formula & space group & case & method & remark & result & experiment \\
\hline
WCoNi$_2$ & #139 & - & HSE03 & doubtful: the cells may be in different spin or electronic states, so their differences needn't come from the stated change & density of states within about 0.2 eV of the Fermi energy 0.505 states/eV per atom & - \\
MgHg$_2$Te$_3$ & #9 & - & r2SCAN & - & reciprocal of the direction-averaged inverse hole effective mass 0.159 m₀ & - \\
TaNb$_2$Mo$_9$ & #71 & - & PET-OMAD-S (machine-learned potential) & - & enthalpy of formation -0.09 eV atom⁻¹ & - \\
V$_3$Co & #223 & niobium substitutional on vanadium, 1 of 24 replaced & r2SCAN & - & substitution energy E$_{sub}$ 0.54 eV & - \\
AgP$_2$VS$_6$ & #13 & isolated sheet, 2L & HSE06+D3(BJ) & not the ground state; doubtful & calculated electronic band gap 1.54 eV & - \\
SrTcO$_3$ & #12 & (100) facet, 18.2 Å thick layer & r2SCAN & - & electron affinity (EA) 3.08 eV & - \\
MoPt2 & Immm & (100) surface, 6.9 Å film & rev-vdW-DF2 & - & density of states within about 0.2 eV of the Fermi energy 1.119 states/eV per atom & - \\
Ca$_2$ZnN$_2$ & #139 & (100) facet, 7.1 Å thick layer & vdW-DF-cx & doubtful: it includes the strain energy of another functional's geometry & E$_{surf}$ 1.40 J/m2 & - \\
Mg$_3$La$_3$Ir$_2$Au & #189 & (10-10) facet, 6.5 Å thick layer & HISS & - & work function φ 2.69 eV & - \\
MgHfSn$_2$ & #166 & - & HISS & - & density of states within about 0.2 eV of the Fermi energy 0.308 states/eV per atom; mean Fermi speed 9.827 10⁵ m/s & - \\
BaMn$_2$As$_2$O & #123 & neutral arsenic-on-manganese antisite defect, 24-atom cell, chemical potentials of the pure elements & PBEsol & - & E$_{form}$ 1.91 eV & - \\
YCu$_3$Ga$_2$ & #194 & (10-10) facet, 10.6 Å thick layer & HSE06 & - & work function φ 4.22 eV & - \\
Rh4PtGa5 & P4/mmm & (110) surface, 6.2 Å film & HSE06 & - & density of states within about 0.2 eV of the Fermi energy 0.361 states/eV per atom & - \\
PdPb$_2$ & - & (100) thin film, ~14 Å thick, outermost Pb replaced by Sn & r2SCAN+SOC & doubtful & density of states within about 0.2 eV of the Fermi energy 0.544 states/eV per atom & - \\
FeCo$_4$ & - & (0001) thin film, slab thickness ca. 8 Å, Miller indices {111} in the underlying cubic lattice, Mn substitution at the outermost Co positions & PBEsol & - & net magnetic moment μ 2.27 μB/atom & - \\
Rb$_2$AgCrCl$_6$ & #225 & - & HSE06 & - & calculated maximum bandgap in the neighbourhood of the Fermi energy 2.676 eV; calculated energy separation between the highest filled and lowest empty states 2.676 eV; maximum site-projected spin moment 2.904 Bohr magnetons & - \\
ZrNbGa & #139 & (100) facet, 5.7 Å thick layer & PBEsol & - & work function φ 3.75 eV & - \\
ZnAl$_4$As$_4$Se & #160 & - & MACE-MPA-0+D3(BJ) (machine-learned potential) & - & incompressibility 84 GPa & - \\
RbCu$_2$VS$_4$ & #40 & chlorine substitutional on sulfur (next to 2 Cu and 1 V), 1 of 16 replaced & r2SCAN+D3(BJ) & - & net magnetic moment of the simulation cell (spin only) 1 Bohr magnetons; maximum site-projected spin moment 0.932 Bohr magnetons & - \\
FeB-type lanthanum monosilicide & - & (001) facet, 9.0 Å thick layer & r2SCAN & - & calculated electronic band gap 0.00 eV & bulk LaSi (Pnma): band gap 0 eV (metallic, no gap) \\
SrIn$_2$N$_2$ & #194 & (11-20) facet, 3.5 Å thick layer & PET-MAD-S 1.6+D3(BJ) (machine-learned potential) & - & E$_{surf}$ 0.91 J/m2 & - \\
Sr$_3$AuIn$_3$Ge$_2$ & #189 & (10-10) facet, 19.6 Å thick layer & r2SCAN & - & density of states within about 0.2 eV of the Fermi energy 0.320 states/eV per atom & - \\
vanadium(IV) oxide & #63 & (110) facet, 14.0 Å thick layer & HSE06 & - & IP 5.02 eV & - \\
NpB6 & P4/mmm & neutral Np vacancy, 28-atom cell & HSE06 & doubtful: the moment doesn't fit the electron count, so bands are partly filled on this k-mesh & calculated energy separation between the highest filled and lowest empty states 0.000 eV; net magnetic moment of the simulation cell (spin only) 4 Bohr magnetons; maximum site-projected spin moment 3.760 Bohr magnetons & - \\